[HSE06 hybrid DFT] tetragonal ordered Hf₀.₅Zr₀.₅O₂ (P4/nbm, no. 125): volume per atom = 11.0 A^3/atom
[PET-OMat-S (machine-learned potential)] MgNi2In (P63/mmc): volume per atom = 15.4 A^3/atom
[r2SCAN+D4] triclinic Cd₂In₂Li₂SeTe₅ (P1, no. 1): volume per atom = 32.2 A^3/atom
[DFT (PBEsol)] monoclinic CsO₈P₂Ta (C2/m, no. 12): volume per atom = 16.9 A^3/atom
[DFT (PBEsol)] cubic FeRuScTa (F-43m, no. 216): volume per atom = 14.8 A^3/atom
[DFT (PBEsol)] rhombohedral Al₂In₃P₃Sb₂ (R3m, no. 160): volume per atom = 26.8 A^3/atom
[r2SCAN meta-GGA] HfAuCu4 (F-43m): volume per atom = 13.6 A^3/atom
[DFT (PBEsol)] tetragonal BaNiP₂V (I-4m2, no. 119): volume per atom = 18.7 A^3/atom